Calculated properties

We ran MS-PBEl on Sn2Si3C4Ge (R3m) and found that its atomic volume is 14.6 Å^3/atom.